Computed values

Within HSE, the (110) surface of tetragonal Rh<sub>5</sub>Ni intermetallic (space group P4/mmm) (3.8 Å thick layer) is found to have a vacuum work function of 5.19 eV. Within HSE, orthorhombic AgCu<sub>9</sub> intermetallic (space group Cmmm) is found to have a density of states within about 0.4 eV of the Fermi energy of 0.203 states/eV per atom. Within r2SCAN+D3(BJ), In5Ga3 (space group Fmmm) is found to have a ΔH<sub>f</sub> of 0.09 eV per atom. monoclinic ZrBrCl (space group P2<sub>1</sub>/m) was studied in HSE06+D3, where its calculated band gap equals 0.89 eV. Within r2SCAN+SOC, a neutral Al-on-Ru antisite in RuCoCu2Al6 (space group P3m1) (40-atom cell) is found to have a density of states within about 0.4 eV of the Fermi energy of 0.262 states/eV per atom. Within PET-OMat-S (machine-learned potential), Mn2Fe3Ni2 (space group C2/m) (remark: not the ground state) is found to have a bulk modulus K of 80 GPa. Within LAK, a neutral B<sub>i</sub> center in trigonal lithium barium tantalum oxide (LiBa<sub>3</sub>Ta<sub>2</sub>O<sub>9</sub>) (space group P-3m1) (simulation box of 30 atoms) is found to have a density of states within about 0.4 eV of the Fermi energy of 0.119 states/eV per atom. A Ga<sub>Al</sub> center in hexagonal hafnium tantalum aluminum carbide (Hf<sub>2</sub>Ta<sub>2</sub>AlC<sub>3</sub>) (space group P6<sub>3</sub>/mmc) (with 12.5% gallium) was studied in HSE, where its density of states within about 0.4 eV of the Fermi energy equals 0.210 states/eV per atom. Within r²SCAN, a neutral F<sub>i</sub> center in rhombohedral magnesium cadmium sulfide (MgCd<sub>5</sub>S<sub>6</sub>) (space group R3) (24-atom host supercell, chemical potentials taken from the elemental phases) is found to have an E<sub>f</sub> of -1.68 eV. Within MACE-MPA-0 (machine-learned potential), HfTa2Zr3GaBi2 (space group Amm2) is found to have a v<sub>t</sub> (polycrystal) of 2.084 km s⁻¹ and a θ<sub>D</sub>^el of 250.2 K. A neutral V<sub>Fe</sub> center in tetragonal Sr<sub>3</sub>Fe<sub>2</sub>O<sub>4</sub>Cl<sub>2</sub> (space group I4/mmm) (simulation box of 33 atoms) was studied in r²SCAN, where its average outward breathing displacement of the defect's nearest neighbours equals 0.220 Å and its greatest distance moved by any host atom equals 0.243 Å. The (110) surface of Nb2CrRu (space group P4/mmm) (4.4 Å film) was studied in r2SCAN+SOC, where its total magnetic moment per atom equals 0.45 μB/atom. Within HSE, the (10-10) surface of hexagonal calcium palladium indium germanide (Ca<sub>3</sub>PdIn<sub>3</sub>Ge<sub>2</sub>) (space group P-62m) (12.6 Å thick layer) (remark: doubtful: it includes the strain energy of another functional's geometry) is found to have an E<sub>surf</sub> of 0.92 J m⁻². Cd substituting for Pd in A15 V3Pd (space group Pm-3n) (1 in 8) was studied in GGA-PBEsol, where its density of states within about 0.4 eV of the Fermi energy equals 1.314 states/eV per atom. Within r2SCAN+rVV10, the (110) surface of tetragonal V<sub>4</sub>Fe<sub>5</sub>Al intermetallic (space group P4/mmm) (6.0 Å thick layer) (remark: doubtful) is found to have a density of states within about 0.2 eV of the Fermi energy of 0.811 states/eV per atom, a spin polarization near the Fermi level of -24.34 % and a maximum local spin moment of 2.661 Bohr magnetons. Within DFT-LDA, a Bi<sub>Si</sub> center (site 6 of 7) in triclinic SiGe (space group P1) (1 out of 14) (remark: doubtful: it includes the strain energy of another functional's geometry) is found to have a ΔE<sub>sub</sub> of 1.37 eV. monoclinic tantalum chromium sulfide (Ta<sub>2</sub>CrS<sub>6</sub>) (space group C2/m) was studied in rVV10, where its total magnetic moment per atom equals 0.27 μB/atom. Within GGA-PBEsol, K substituting for La in La3TiBi5 (space group P63/mcm) (1 in 12) (remark: doubtful) is found to have a density of states within about 0.4 eV of the Fermi energy of 0.427 states/eV per atom. Within r2SCAN+D4, the (10-10) surface of hexagonal magnesium indium phosphide (MgIn<sub>2</sub>P<sub>2</sub>) (space group P6<sub>3</sub>/mmc) (13.6 Å thick layer) is found to have a density of states within about 0.2 eV of the Fermi energy of 0.418 states/eV per atom. The (110) surface of cubic CoV intermetallic (space group Pm-3m) (10.1 Å thick layer) was studied in r²SCAN (remark: doubtful), where its ⟨d<sub>NN</sub>⟩ equals 2.453 Å, its height difference between the highest and lowest nuclei in the film equals 8.217 Å and its minimum nearest-neighbour distance equals 2.393 Å. Within HSE, the (001) surface of orthorhombic Ti<sub>3</sub>MoIr intermetallic (space group Cmcm) (8.8 Å thick layer) is found to have a calculated band gap of 0.00 eV. A neutral Co-on-Fe antisite in FeCo2Ga4 (space group I4/mmm) (28-atom cell, from the pure elements) was studied in GGA-PBEsol, where its E<sub>f</sub> equals -0.17 eV. triclinic NaLi<sub>3</sub>H<sub>12</sub>Si<sub>8</sub>O<sub>24</sub> (space group P1) was studied in r²SCAN, where its electron effective mass equals 0.51 m₀. A neutral Zn vacancy in HfAgZn (space group I4mm) (27-atom cell) was studied in vdW-DF-C09, where its density of states within about 0.4 eV of the Fermi energy equals 0.762 states/eV per atom. A (0001) film of Cr2Mn (about 12 Å thick ({111} on the underlying cubic axes), with Mo for the outermost Cr) was studied in PBEsol+SOC, where its density of states within about 0.2 eV of the Fermi energy equals 1.198 states/eV per atom, its maximum local spin moment equals 0.955 Bohr magnetons and its largest magnitude of the atomic orbital moment μ<sub>L</sub> equals 0.010 Bohr magnetons. Within r²SCAN, Zn3CdSTe3 (space group R3m) is found to have a ΔH<sub>f</sub> of -0.61 eV per atom. An Ir<sub>Sn</sub> center in orthorhombic strontium tin oxide (SrSnO<sub>3</sub>) (space group Imma) (1 out of 6) was studied in GGA-PBEsol, where its calculated largest E<sub>g</sub> near the Fermi energy equals 1.027 eV and its calculated HOMO-LUMO gap equals 0.000 eV. As measured, undoped SrSnO3 (orthorhombic, Pnma) has an optical gap of 3.88 eV (powder, UV-Vis reflectance). The (11-20) surface of rhombohedral cadmium mercury selenide (Cd<sub>3</sub>Hg<sub>2</sub>Se<sub>5</sub>) (space group R3m) (6.5 Å thick layer) was studied in HSE, where its calculated band gap equals 1.87 eV. Within sX-LDA, the (11-20) surface of Sr2Au2PAs (space group P-6m2) (6.6 Å film) is found to have a conduction band minimum below the vacuum level of 4.12 eV. The (100) surface of Cs2NiCl5 (space group I4mm) (7.2 Å film) was studied in HSE, where its E<sub>surf</sub> equals 0.10 J m⁻². Within r²SCAN, trigonal hafnium zirconium tantalum nitride (Hf<sub>9</sub>Zr<sub>13</sub>Ta<sub>2</sub>N<sub>24</sub>) (space group P31m) (middle one of the dopant pairs) is found to have a density of states within about 0.4 eV of the Fermi energy of 0.266 states/eV per atom. Within GGA-PBEsol, monoclinic Al<sub>2</sub>PAs (space group C2/m) is found to have a density of states within about 0.4 eV of the Fermi energy of 0.222 states/eV per atom.